PBEsol gives ZrV4W in F-43m a bulk elastic modulus of 198 GPa.